First-principles data

r2SCAN gives Mn3O10S2 (P-1, No. 2) a highest magnetic moment on any atom of 3.88 μB, a saturation magnetic polarisation J_s of 0.00 T and an energetic preference for ferromagnetism over the lowest-lying alternative ordering of -3.9 meV per magnetic atom. r2SCAN gives U4GdN5 (P2_1/m, No. 11) (remark: the magnetic order is undecided) a highest magnetic moment on any atom of 6.92 μB, a saturation magnetic polarisation J_s of 0.00 T, a spin polarization ratio at the Fermi energy (absolute value) of 0.0 % and an energetic preference for ferromagnetism over the lowest-lying alternative ordering of -3 meV per magnetic atom. r2SCAN predicts that RuNiLaBaO6 (R3, No. 146) has a highest magnetic moment on any atom of 1.60 μB, a saturation magnetic polarisation J_s of 0.00 T and an energetic preference for ferromagnetism over the lowest-lying alternative ordering of -29 meV per magnetic atom. r2SCAN+rVV10 gives Li2MnI4 (I-42m) a highest magnetic moment on any atom of 4.44 μB, a saturation magnetic polarisation J_s of 0.00 T and an energetic preference for ferromagnetism over the lowest-lying alternative ordering of -1 meV per magnetic atom. PBE+U predicts that Ba2CoSi2O7 (C2/c) has a highest magnetic moment on any atom of 2.48 μB, a saturation magnetic polarisation J_s of 0.00 T and an energetic preference for ferromagnetism over the lowest-lying alternative ordering of -3 meV per magnetic atom. PBE gives VPd3Te4 (P-43m, No. 215) a highest magnetic moment on any atom of 0.49 μB, a saturation magnetic polarisation J_s of 0.04 T, a spin polarization ratio at the Fermi energy (absolute value) of 28 % and an energetic preference for ferromagnetism over the lowest-lying alternative ordering of 6 meV per magnetic atom. r2SCAN+rVV10 gives Mn4As2Te (I-4m2) a highest magnetic moment on any atom of 4.23 μB, a saturation magnetic polarisation J_s of 0.00 T and an energetic preference for ferromagnetism over the lowest-lying alternative ordering of -333 meV per magnetic atom. r2SCAN+U gives Co10AsO16 (P2/m, No. 10) a highest magnetic moment on any atom of 2.50 μB and a spin polarization ratio at the Fermi energy (absolute value) of 100 %. r2SCAN+U predicts that CrAl3Zn2O8 (R-3m, No. 166) has a highest magnetic moment on any atom of 2.45 μB, a saturation magnetic polarisation J_s of 0.00 T and an energetic preference for ferromagnetism over the lowest-lying alternative ordering of -2 meV per magnetic atom. r2SCAN predicts that Be4FeMn (P-3m1, No. 164) has a highest magnetic moment on any atom of 2.93 μB, a saturation magnetic polarisation J_s of 0.00 T, a spin polarization ratio at the Fermi energy (absolute value) of 0.0 % and an energetic preference for ferromagnetism over the lowest-lying alternative ordering of -115 meV per magnetic atom. r2SCAN predicts that MnReSi (P-3m1, No. 164) has a highest magnetic moment on any atom of 3.03 μB, a saturation magnetic polarisation J_s of 0.04 T, a spin polarization ratio at the Fermi energy (absolute value) of 62 % and an energetic preference for ferromagnetism over the lowest-lying alternative ordering of -165 meV per magnetic atom. r2SCAN gives Zr2Fe3Si (R-3m) (remark: the magnetic order is undecided) a highest magnetic moment on any atom of 2.19 μB, a saturation magnetic polarisation J_s of 0.58 T, a spin polarization ratio at the Fermi energy (absolute value) of 17 % and an energetic preference for ferromagnetism over the lowest-lying alternative ordering of 2 meV per magnetic atom. r2SCAN+U gives CoAs2O4 (P2_1, No. 4) a highest magnetic moment on any atom of 2.51 μB, a saturation magnetic polarisation J_s of 0.00 T and an energetic preference for ferromagnetism over the lowest-lying alternative ordering of -26 meV per magnetic atom. r2SCAN+U gives Li2FeO3 (C2/c) a highest magnetic moment on any atom of 3.41 μB, a saturation magnetic polarisation J_s of 0.00 T and an energetic preference for ferromagnetism over the lowest-lying alternative ordering of -11 meV per magnetic atom. r2SCAN+U predicts that WFe2LiO6 (Fdd2, No. 43) has a highest magnetic moment on any atom of 3.89 μB, a saturation magnetic polarisation J_s of 0.00 T and an energetic preference for ferromagnetism over the lowest-lying alternative ordering of -10 meV per magnetic atom. r2SCAN gives CrB3S6 (P63/m) a highest magnetic moment on any atom of 2.76 μB, a saturation magnetic polarisation J_s of 0.00 T and an energetic preference for ferromagnetism over the lowest-lying alternative ordering of -7 meV per magnetic atom.